MgCN2 in R-3m, Zr substituting for Mg, 1 in 16
functional: DFT (LDA)
theoretical widest gap near the Fermi level: 2.938 eV
theoretical gap between filled and empty levels: 0.107 eV

HfTiPdCu in No. 99, (110) slab, 6.8 Å film
functional: hybrid DFT (HSE06)
theoretical band gap: 0.0 eV

Fe6CSi2 in No. 189
functional: DFT (r2SCAN)
density of states within about 0.4 eV of the Fermi level: 0.433 states/eV per atom
spin polarisation near the Fermi level: -58.47 %
largest spin moment on one atom: 2.428 μB

V4AuSiB2 in No. 38
functional: DFT (r2SCAN)
density of states within about 0.4 eV of the Fermi level: 0.581 states/eV per atom

ditantalum silicide (Ta2Si) in No. 62, (100) slab, 16.8 Å film
functional: MS-PBEl
density of states within about 0.2 eV of the Fermi level: 0.522 states/eV per atom

SrPt2CuGa in No. 119, Pd dopant on a Cu site, 1 in 5
functional: SevenNet-0 (machine-learned potential)
substitution energy: -0.3 eV

In7AlP7As in No. 6, neutral In vacancy (site 4 of 7), 32-atom cell
functional: rSCAN
remark: doubtful: the moment doesn't fit the electron count, so bands are partly filled on this k-mesh
theoretical widest gap near the Fermi level: 0.281 eV
theoretical gap between filled and empty levels: 0.000 eV

Sr2AgZn in No. 123
functional: DFT (LDA)
formation energy: -0.2 eV per atom